Formula & Case & Functional & Remark & Result \\
\hline
initially bare TiN(100), then modified (N replaced by 2 O: 8.4 per nm²) & recoil ejection of O from the surface, outermost surface O, 2-fold coordinated to Ti, kicked straight out along the normal, lateral cell area 0.71 nm², 0 K & r2SCAN molecular dynamics & not checked against measurements & recoil ejection threshold 10.6 eV; ratio of the recoil energy threshold to the removal energy with atoms held fixed 1.15 \\
ClF adsorbed on α-cristobalite SiO2(101) with 4.9 single silanols per nm² & coverage 0.61 per nm², intact & ωB97M-V//r2SCAN+rVV10 & the same calculation in r2SCAN+rVV10 missed its lab check & adsorption energy (negative if bound) -0.36 eV \\
gas-phase reaction SnH3(NiPr2) → SnH2 + HNiPr2 & - & ωB97M(2)//PBE0-D3(BJ) & not checked against measurements & reaction enthalpy change, ΔH_rxn (298 K) 62.4 kJ/mol \\
nonpolar o-phase (Pbcn) ZrO2 (100) film with 6 layers of metal ions and vacuum on both sides & indices referred to a 5.0 × 5.6 × 5.2 Å cell, in-plane lattice parameters optimized, as-cut areas used, clean surfaces & one-shot HSE06 on r2SCAN+rVV10 orbitals and geometries & not checked against measurements; the Pbcn crystal isn't quite a minimum; the film left that phase as it relaxed, and what it became depends on the search & surface excess energy per unit area relative to the parent crystal, averaged over both sides 1.511 J/m²; E − E(bulk monoclinic P21/c) 565.9 meV per cation \\